The recoil ejection of Br from the surface of silicon (100) (clean p(2×2) asymmetric-dimer starting surface, HBr uptake 0.8 nm⁻²) (momentum imparted along the outward normal to the topmost atom, Br, held to the surface by 1 Br-Si bond, 1.18 nm² surface cell at 0 K) was studied in r2SCAN molecular dynamics (remark: this method missed its lab check on differences between elements' cohesive energies), where its energy threshold for recoil-induced ejection (E_thr) equals 4.77 eV and its threshold recoil energy as a multiple of the removal energy without relaxation equals 1.31.